Q: What does r²SCAN+rVV10 give for VCuSb2S6 (space group P1, No. 1)?
A: The bulk modulus B0 is 32 GPa.

Task: estimate the DFT-r2SCAN result for MnCo2Ge (space group Fm-3m, No. 225).
Answer: bulk modulus B0 212 GPa

Task: estimate the r²SCAN+rVV10 result for AgSn3Te4 (space group P2/c).
Answer: bulk modulus B0 52 GPa

Task: estimate the DFT-r2SCAN result for BaFe2H6 (space group P6/mmm).
Answer: bulk modulus B0 63 GPa

Q: What does DFT-r2SCAN give for Sc5CsSe8 (space group C2/m, No. 12)?
A: The bulk modulus B0 is 43 GPa.

Q: What does r²SCAN+rVV10 give for Ca3BO3As (space group P63/mmc, No. 194)?
A: The bulk modulus B0 is 72 GPa.

Task: estimate the DFT-r2SCAN result for NbTi3C4 (space group Cmmm, No. 65).
Answer: bulk modulus B0 276 GPa

Q: What does DFT-r2SCAN give for V2Zr2C3 (space group C2/m, No. 12)?
A: The bulk modulus B0 is 207 GPa.

Task: estimate the DFT-r2SCAN result for InGeO3 (space group P-31m, No. 162).
Answer: bulk modulus B0 116 GPa

Q: What does DFT-r2SCAN give for Fe5Mn3 (space group Cmmm, No. 65)?
A: The bulk modulus B0 is 121 GPa.

Task: estimate the DFT-r2SCAN result for LaAsS3 (space group Pna21, No. 33).
Answer: bulk modulus B0 47 GPa

Q: What does r²SCAN+rVV10 give for ordered Mg0.25Hg0.25Cd0.5S (space group I-42m, No. 121)?
A: The bulk modulus B0 is 62 GPa.